Simulation summary

[PBEsol on rescaled r²SCAN geometries] Ir (Fm-3m), unsupported (111) film with a thickness of 5.12 nm, made, thickness of 23 atomic planes (remark: this method missed its lab check on elements' work functions): work function = 5.62 eV
[r²SCAN+rVV10 on r²SCAN geometries] interstitial germanium impurity in amorphous hydrogenated carbon (a-C:H, 36% H), net charge 0, mean of the cells (remark: not checked against measurements; the glass is a bond-switching model; an electronic state is unsure; charge or spin leaves the guest in some cells; a lower path may be missing; the glass settles at the lowest site, which raises the barrier): barrier to migrate 10 Å from its lowest site = 2.64 eV
[rev-vdW-DF2] WO2F adsorbed on Si-terminated tetragonal WSi2(112) precovered with 4.8 O per nm², 1.24 nm² cell (remark: the surface itself rearranges): shortest bond from adsorbate W to surface W = 2.50 Å, shortest bond from adsorbate W to surface Si = 2.62 Å, shortest bond from adsorbate O to surface Si = 1.66 Å, W-F bond length within the adsorbate = 1.89 Å, longest W-O bond length within the adsorbate = 1.97 Å
[DFT-HSE06] alpha-quartz GeO2, gold interstitial defect (Au_i): distance from the Au atom to its nearest neighbour, O (charge +3) = 1.93 Å, distance from the Au atom to its nearest neighbour, O (charge +2) = 2.02 Å, distance from the Au atom to its nearest neighbour, O (charge +1) = 2.04 Å, distance from the Au atom to its nearest neighbour, Ge (charge -1) = 2.29 Å
[DFT-r2SCAN] a-In-Zn-O (cation ratio In:Zn = 1:3), O atom (bonded to 4 Zn; 3.30 Å from the defect) at an O vacancy (charge +2; the missing O was bonded to 2 In and 2 Zn; nearest metals Zn at 2.3 Å, Zn at 2.4 Å, In at 2.5 Å, In at 2.6 Å and Zn at 2.9 Å) (remark: not checked against measurements; a learned potential made the glass; without the cell's charged background, about 0.2 eV higher per unit of positive charge; with the core hole its sign may differ): initial-state O 1s binding-energy shift (relative to its element's mean in the defect-free film) = 0.47 eV, initial-state O 1s binding-energy shift (relative to the same atom without the defect) = 0.26 eV
[DFT-r2SCAN] a-Ga-Zn-O (cation ratio Ga:Zn = 5:1), Ga atom (bonded to 5 O at 1.87 to 1.98 Å), quenched sample no. 7, free of defects (remark: such values missed their lab check; a learned potential made the glass): quadrupole coupling C_Q of ⁷¹Ga = 13.9 MHz, field-gradient asymmetry η = 0.16
[r²SCAN+rVV10//rev-vdW-DF2] surface reaction RhF6_ads → RhF5_ads + F_ads on Rh(111) with 5.0 × 10¹⁴ cm⁻² of preadsorbed C2H5, 1.01 nm² surface supercell (remark: the same calculation in rev-vdW-DF2 missed its lab check on clean surfaces' barriers; the slab's lower magnetic state isn't used; it binds differently on the clean surface): energy of the transition state less that on the clean surface, both relative to the gas = 0.16 eV
[a mean-field microkinetic model on RPBE//rev-vdW-DF2 (worse than guessing on published processes)] thermal ALD of CuAl2 on Al/Cu-terminated θ-CuAl2(101) from Cu(acac)2, then AlH(CH3)2, doses: 10 Pa for 2 s then 100 Pa for 10 s, with 5 s purges, acac: acetylacetonate (remark: this model missed its lab check; growth from the precursor alone may be false; the precursor already loosens a ligand as it lands; the model has no sink for the precursor's carbon, so any that stays limits growth; saturation is unsure, as dense layers rebuild the surface; the cycles deposit an excess of the co-reactant's metal, off the film's composition, with solid Al2O3 favoured; the co-reactant alone keeps depositing its own metal): net Al growth per cycle (300 °C) = 4600 atoms/nm², net Cu growth per cycle (300 °C) = 1.2 atoms/nm², net Al growth per cycle (400 °C) = 3100 atoms/nm², net Cu growth per cycle (400 °C) = 0.60 atoms/nm²
[HSE06 on r²SCAN geometries] amorphous InGaZnO_x (In/Ga/Zn molar ratio 2/1/3), In atom (bonded to 5 O; 3.93 Å from the defect) at an O vacancy (charge 0; the missing O was bonded to 3 In and 1 Zn; nearest metals Zn at 1.9 Å, In at 1.9 Å, In at 2.1 Å, In at 2.3 Å and Ga at 3.3 Å) (remark: such values missed their lab check, which had only other elements; a learned potential made the glass): quadrupole coupling C_Q of ¹¹⁵In = 261 MHz
[r²SCAN + Kubo-Greenwood on PBEsol geometries] AlCo (Pm-3m), O atoms randomly occupying interstitial sites, 2.8 defects per 100 lattice sites, initialized ferromagnetically, no phonons, orientationally averaged, Mott two-current model without spin mixing (remark: not checked against measurements; spin mixing could raise it; some moments ended antiparallel, which may not be the lowest order; the interstitials may not be on their most stable site; another site could change it twofold or more; this functional tends to overestimate metals' moments): residual resistivity = 94.7 μΩ cm, residual resistivity per defect concentration = 33 μΩ cm per % of sites
[B3LYP-D4/C-PCM] the third transition state in the aqueous cleavage of the Si-N bond of Si(NH2)F2-N(SiH3)2 (a cluster model of silicon nitride) by OH⁻ with N(CH3)4⁺, 3 further explicit waters, etchant at 1 mol/L, its parts already together, associative path; at this point: H transfer: Si-N distance (bond to the leaving group) = 2.007 Å, magnitude of the imaginary frequency = 750 cm-1
[r²SCAN+rVV10//rev-vdW-DF2] H elimination from adsorbed Si2H6 to adsorbed SiH3SiH2 on Si-terminated CoSi2(111) carrying 3.4 EtCp/nm², 1.49 nm² surface supercell (remark: the same calculation in rev-vdW-DF2 missed its lab check on clean surfaces' barriers; the layer has a lower arrangement that the search missed; the barrier may be too high, as the path starts above the reactants' lowest state; a lower path may have been missed): activation barrier from the adsorbed reactant = 1.75 eV, energy of the transition state relative to the gas-phase reactant = 1.39 eV
[r²SCAN ΔSCF on r²SCAN+rVV10 geometries] pristine In0.5Ga0.5As (110) facet, O atom (bonded to Mo, and to Ga of the surface) of intact adsorbed MoO2Cl2, 0.69 nm⁻² coverage (remark: its lab check passed, but had no case like this; the alloy is an ordered stand-in; less sure, as electrons probably drifted into a level that the hole pulls down): core-level O 1s binding energy (from the vacuum level of the adsorbate-free surface, calibrated to one measured line) = 535.89 eV
[HSE06 on r²SCAN geometries] carbon-doped GaAlAs2 (P-4m2) with [C_Ga] = 1.4×10²¹ cm⁻³ (12.5% of that sublattice), chemically ordered alloy, periodic neutral impurities, r2SCAN lattice of the undoped host, spin-orbit coupling neglected (remark: not checked against measurements): computed band gap of the undoped host = 1.824 eV
[PBE0-D3(BJ)/SMD//B3LYP-D4] Si-O bond-breaking step in wet etching of SiO2 (modeled by the Si(OSiH3)F2-OSiH3 cluster) by liquid water, microsolvated by 2 additional waters, in pure water, associative channel (remark: this method missed its lab check; in ωB97M-V/SMD it lies below a neighboring minimum, so is no barrier from that side): Gibbs energy of the third transition state relative to the separated reactants (H transfer, 25 °C) = 42.2 kJ/mol, Gibbs energy of the fourth transition state relative to the separated reactants (Si-O breaks, 25 °C) = 48.4 kJ/mol
[harmonic transition-state theory on r²SCAN+rVV10//rev-vdW-DF2] H loss from SiH4* to give SiH3* and H* on the Si-terminated (112) facet of tetragonal-phase MoSi2 already carrying 8.1 Cl adatoms per nm², 1.24 nm² surface supercell (remark: the same calculation in rev-vdW-DF2 missed its lab check on clean surfaces' barriers; the layer has a lower arrangement that the search missed; the surface itself rearranges; the layer rearranges into a higher form than its reference, and a lower one may exist; may include a further rebuilding of the surface; a lower path, on which other bonds change too, may exist): log10 of the reaction probability per collision from the gas (300 °C, if the layer doesn't block it) = -11.3
[HSE06-D3(BJ)//r²SCAN+rVV10] H-terminated Ge(001)-(2×1), reaction SiHCl3(g) + H* → SiHCl2* + HCl(g) (exchange with a surface group; the molecule's Si atom gives one of its own H atoms to the leaving group, and takes the surface's) at a surface Sn atom next to Ge, surface cell area 2.56 nm² (remark: not checked against measurements): activation barrier (from an intermediate) = 1.74 eV, transition-state energy (relative to the separated reactants) = 1.24 eV, reverse barrier (from the adsorbed products) = 1.25 eV, overall barrier (largest rise from any state to a later one, desorption included) = 1.74 eV
[r²SCAN with half a core hole] a-In-Ga-O (cation ratio In:Ga = 3:1), O atom (neighbours In at 2.02 Å (which has 4 O), In at 2.10 Å (5 O), In at 2.12 Å (6 O); 3.16 Å from the defect) at an O vacancy (charge +2; the missing O was bonded to 2 In and 1 Ga; nearest metals Ga at 2.1 Å, In at 2.5 Å, In at 2.7 Å, In at 3.1 Å and In at 3.2 Å), broadening = 1 eV, energy calibrated to expt. ZnO peak (remark: such values missed their lab check; a learned potential made the glass): onset of the O K-edge absorption (where the cross-section reaches 0.25 Mb) = 531.16 eV, centroid of the O K-edge absorption (over 528 to 548 eV) = 538.56 eV, peak energy of the O K-edge absorption (1st of 4 peaks) = 532.8 eV, peak energy of the O K-edge absorption (2nd of 4 peaks) = 536.2 eV, peak energy of the O K-edge absorption (3rd of 4 peaks) = 538.7 eV, peak energy of the O K-edge absorption (4th of 4 peaks) = 543.8 eV
[DFT-r2SCAN] monoclinic HfO2, sulfur–titanium complex (S_O–Ti_Hf), charge +4, at a 3-fold site of O, C1 symmetry, atom: the defect's S, with 2 O, 1 Ti and 2 Hf as neighbours: single-atom (Einstein) wavenumber (stiffest axis, with all other atoms held) = 576 cm-1, single-atom (Einstein) wavenumber (middle axis, with all other atoms held) = 514 cm-1, single-atom (Einstein) wavenumber (softest axis, with all other atoms held) = 398 cm-1
[r²SCAN+rVV10] Ir_1 on Zn(0001) (remark: this method missed its lab check on metal adatoms; one such structure, met by chance): adsorption energy from the free atom, once it has entered or rearranged the surface = -7.592 eV
[r²SCAN+rVV10 on rev-vdW-DF2 geometries] bare RuO2(110), ordered monolayer of the phosphonic acid C4H11O3P (R-PO(OH)2 → RPO3H* + H*, R = butyl, H* on a surface anion), 3.4 molecules per nm², 2 per cell (remark: not checked against measurements; r2SCAN+rVV10's magnetism here may be an artefact; a proton has passed between the heads, so the equation gives their average form; without spin, though the layer may be magnetic): reaction energy per molecule (from the uncoated surface and the gas, negative if favourable) = -3.57 eV
[LC-ωPBE-D3(BJ)/SMD//B3LYP-D4] Si(OH)F2–OSi(OH)3 + H2O (aqueous Si–O cleavage assisted by NH3, SiO2 cluster model), 3 added explicit waters, c(etchant) = 1 mol/L, along the associative path (remark: this method missed its lab check): Gibbs energy barrier at 25 °C (largest rise from the reactants or any minimum reached first) = 57.7 kJ/mol, log10 of the Eyring rate per bond in s⁻¹ (25 °C, 1 mol/L of etchant) = 2.7
[DFT-r2SCAN] a-Ga-Zn-O (cation ratio Ga:Zn = 2:1), O atom (bonded to 2 Ga and 1 Zn at 1.82 to 1.95 Å), quenched sample no. 3, free of defects (remark: such values missed their lab check; a learned potential made the glass): quadrupole coupling C_Q of ¹⁷O = 4.90 MHz, field-gradient asymmetry η = 0.48
[HISS] V_O + 2 N (replacing 2 O beside the vacancy) near the a-InGaZnO4/a-SiO2 interface (model no. 2), within non-crystalline InGaZnO4, 6.6 Å from interface no. 1 (remark: one site in one model; a nearby site is lower; a lower state of another sort isn't counted; a lower structure may be missing; involves a charge at which two N have bonded as N2 or its anion; includes a wider rearrangement of the stack; an unsure charge correction; not checked against measurements): passivation reaction energy (negative if exothermic) exchanging atoms with N2 molecules and O2 molecules (Fermi level at mid-gap of amorphous InGaZnO4) = -0.28 eV
[DFT-HSE06] Ge, vacancy–lithium complex (v_Ge–Li_i), total magnetic moment 2 μB for q = -1 and 1 μB for q = -2 (remark: the spin is unsure; less sure for a partly filled level; depends on the cell's size; such values missed their lab check): relaxation energy (charge -1, from the geometry of charge -2) = 0.04 eV, Huang Rhys factor (charge -1, from the geometry of charge -2) = 2.9, effective phonon energy (charge -1, along the -1/-2 configuration coordinate) = 14 meV, relaxation energy (charge -2, from the geometry of charge -1) = 0.05 eV, Huang Rhys factor (charge -2, from the geometry of charge -1) = 3.3, effective phonon energy (charge -2, along the -1/-2 configuration coordinate) = 16 meV
[DFT-r2SCAN] AlN, hafnium–silicon complex (Hf_Al–Si_Al), energetically preferred configuration in each charge state (remark: not checked against measurements): transition level above valence band (+1/0) = 4.05 eV, pressure coefficient of the transition level's height above the valence band (+1/0) = 15 meV/GPa, pressure coefficient of the transition level's depth below the conduction band (+1/0) = 27 meV/GPa
[DFT-r2SCAN] added Y atom in a-Ni60Nb40, initially placed in the largest voids and relaxed, averaged over sites (remark: not checked against measurements; a learned potential made the glass): solution energy (against bulk Y) = 1.26 eV, solution energy at the easiest hop's saddle (against bulk Y) = 3.04 eV
[PBEsol on rescaled r²SCAN geometries] excess oxygen atom in a-Cu50Zr50, mean over cells, equilibrium with ideal triplet O2 gas at half occupancy of the most stable site (remark: not checked against measurements; a site's energy may be too low, if the glass itself settled; a most stable site has a host atom moved to another place, and a lower one may have been missed; a learned potential made the glass): log10 of the gas pressure in bar (25 °C) = -183.1, log10 of the gas pressure in bar (100 °C) = -144.5, log10 of the gas pressure in bar (400 °C) = -76.2
[ωB97X-D3(BJ)] first-order saddle point on the gas-phase ligand-exchange pathway from RuOF4 + SiH2Cl2 to RuOClF3 + SiH2ClF, step 2 of the 2-step path with 2S+1 = 1: magnitude of the imaginary frequency = 35 cm-1, total Hirshfeld charge on the first reactant's atoms = -0.04 e
[r²SCAN+rVV10] wurtzite CdSe (P63mc), interstitial Mn: distance from the Mn atom to its nearest neighbour, Se (charge +2) = 2.59 Å, distance from the Mn atom to its nearest neighbour, Se (charge +1) = 2.51 Å
[harmonic transition-state theory on optB88-vdW//rev-vdW-DF2] the reaction CF2C(O)CHC(CF3)O* → CF3C(O)CHC(CF)O* + F* on Al/Cu-terminated η2-CuAl(001) (axes b < c < a) (remark: the same calculation in rev-vdW-DF2 missed its lab check on barriers; no saddle, as the path falls straight to the products): log10 of the forward rate constant in s⁻¹ (200 °C) = 12.5, log10 of the forward rate constant in s⁻¹ (300 °C) = 12.6, log10 of the forward rate constant in s⁻¹ (400 °C) = 12.6, log10 of the backward rate constant in s⁻¹ (300 °C, per site at unit coverages) = -5.2
[rev-vdW-DF2] uncovered (0001) face of ruthenium, band of the symmetric Ru-B stretch of B bonded to three Ru (one mode per cell) at the reacting site after the step BH3 → BH2* + H*, 1.0 nm² supercell (remark: not checked against measurements; the product may have lower forms): infrared intensity (per cell, field normal to the surface) = 0.0 km/mol